Calculations on Ba2V4Te3O18 (C2/c, No. 15) with PBE0 yield an E_f of -2.15 eV atom⁻¹.
With r²SCAN+rVV10, we obtain for chalcopyrite ZnSiAs2 (I-42d) an energy required to separate the solid into free neutral atoms of 3.42 eV atom⁻¹.